* aqueous [NbF6]⁻, octahedral, singlet: ωB97M-V/SMD//B3LYP-D4 with no outer waters Nb-F bond order (Wiberg) 0.71